Computed values

At the RPBE on rescaled r²SCAN geometries level, Ar trapped at a vacancy of Ru in RuAl (Pm-3m) (Ar next to 8 Al and 6 Ru, including the vacancy's formation, Ar taken from Ar gas, removed Ru referred to the pure element) (remark: not checked against measurements) shows a solution energy (without zero-point energy) of 7.51 eV and a solution energy (with zero-point energy from r2SCAN) of 7.54 eV.
According to rev-vdW-DF2 with HSE06 band edges, In at the Y position (In_Y) in monoclinic YAl3N4 (Cm, No. 8) (ordered alloy, elemental reference states for all atomic chemical potentials) (remark: not checked against measurements) has a formation energy with Fermi level in mid gap of 2.26 eV and a most stable charge with Fermi level in mid gap of 0.00 e.
According to r²SCAN-D4//ωB97X-D3(BJ), the electron-attachment-induced fragmentation of vapor-phase SbH2I into SbHI⁻ and neutral H (remark: not checked against measurements) has a thermochemical threshold energy at 0 K of 0.89 eV.
At the PBEsol on rescaled r²SCAN geometries level, a free-standing 1.81 nm thick (111) film of Ta (Im-3m) (19 atomic layers) (remark: functionals differ widely on its moments) shows a largest atomic magnetic moment of 0.00 μB.
According to HSE06, vacant O site near the junction of SiO2 with the (111) surface of Si (within a-SiO2, 2.5 Å beyond interface 2, first shell of 2 Si) (remark: one site in one model; one charge is only metastable; this method missed its lab check; includes rebonding) has a mass-weighted displacement ΔQ between the charge states (+2/0) of 13.0 amu^½ Å.
According to ωB97X-D3(BJ), gaseous Nb(NH2)4⁻ (triplet, anion of: tetraamidoniobium) (remark: a ground state's spin is unsure; the ion is at best metastable) has a zero-point energy of 2.636 eV.
At the r²SCAN level, cubic elemental rhodium (Fm-3m, No. 225) (uniaxial strain ⊥ (100), zero transverse strain) (remark: run without spin, though a magnetic state lies lower at the highest stress) shows a lowest phonon frequency (over a small supercell's wavevectors without the translations, negative if imaginary, at 6% tensile strain) of 2.80 THz and a lowest phonon frequency (over a small supercell's wavevectors without the translations, negative if imaginary, at 9% tensile strain) of 2.20 THz.
At the PBEsol level, interstitial O at the (011) twin boundary in C54 TiSi2 (one solute atom per 1.13 nm², with a the shortest axis and c the longest) (remark: not checked against measurements) shows a Rice-Wang change in the work of separation per solute atom (negative if embrittling) (solute at its most stable site on either fracture surface) of -3.07 eV.